Calculated properties

[PBE+D3(BJ)] InSb₃Se₃Te₃ (space group Cm), atomically thin sheet, 2-layer (remark: doubtful): ionization potential (IP) = 5.32 eV
[PBEsol+D3(BJ)] 4H-CdI2 (space group P63mc), sheet, 3 layers: ionization potential (IP) = 6.30 eV
[PBEsol] O₃Pb₂(010) surface (space group Cmcm), t_film = 5.5 Å: ionization potential (IP) = 5.50 eV
[LDA] BiSbSeTe₂ (space group R3m), atomically thin sheet, 2-layer (remark: doubtful): ionization potential (IP) = 5.10 eV
[HSE06@PBE] Ga₂O₃(112̄0) surface (space group R3̄), t_film = 5.1 Å: ionization potential (IP) = 8.52 eV
[r2SCAN] InN(101̄0) surface, t_film = 12.3 Å: ionization potential (IP) = 5.21 eV
[PBE+D3(BJ)] SnGeS2Se2 (space group Pm), sheet, 1 layer (remark: doubtful): ionization potential (IP) = 5.76 eV
[HSE06@PBE] LuNbO₄(110) surface (space group I4₁/amd), t_film = 5.0 Å: ionization potential (IP) = 8.71 eV
[PBE+D3] MgCdS2 (space group P3m1), (11-20) surface, 6.1 Å film: ionization potential (IP) = 6.17 eV
[PBEsol] θ-Al2O3 (space group C2/m), (001) surface, 10.9 Å film: ionization potential (IP) = 6.64 eV
[HSE06] diamond cubic Si (space group Fd-3m), (111) surface, 15.8 Å film, hydrogen-capped: ionization potential (IP) = 5.13 eV
[HSE03] Pb2TeS (space group P4/mmm), (110) surface, 9.4 Å film: ionization potential (IP) = 4.40 eV